Computed values

Ta2FeCoIr2Zn2 (space group P-4m2, #115) / DFT-r2SCAN / ΔEf -0.39 eV per atom
Mg30FeCrO32 (space group Pmmm, #47) / r2SCAN+U / ΔEf -2.94 eV per atom
YPd4Ag (space group F-43m, #216) / DFT-r2SCAN / ΔEf -0.56 eV per atom
SrCaMgSbAs (space group Cmc2_1, #36) / r2SCAN+rVV10 / ΔEf -1.21 eV per atom
LiBa2PuO6 (space group Fm-3m, #225) / r2SCAN+U / ΔEf -2.81 eV per atom
Sc5AgIn4 (space group P4/mmm, #123) / DFT-r2SCAN / ΔEf -0.49 eV per atom
RbNaPa2S5 (space group I4/mcm, #140) / r2SCAN+rVV10 / ΔEf -1.79 eV per atom
Cr12Al17 (space group I-43m, #217) / DFT-r2SCAN / ΔEf 0.00 eV per atom
SrAg2NiF6 (space group P21/c) / r2SCAN+U / ΔEf -2.38 eV per atom
Sr2MgAg7 (space group P-4m2, #115) / DFT-r2SCAN / ΔEf -0.16 eV per atom
Ti4Ir3 (space group P-1, #2) / DFT-r2SCAN / ΔEf -0.86 eV per atom
NbNiPd2 (space group Pmmn, #59) / DFT-r2SCAN / ΔEf -0.35 eV per atom
BaYAg10 (space group Pmmm) / DFT-r2SCAN / ΔEf -0.13 eV per atom
Co2NiIr (space group I-4m2) / DFT-r2SCAN / ΔEf -0.01 eV per atom
Ba2Au5Ga3 (space group Ibam, #72) / DFT-r2SCAN / ΔEf -0.62 eV per atom
C16H17NO3 (space group P-1) / r2SCAN+rVV10 / ΔEf -0.22 eV per atom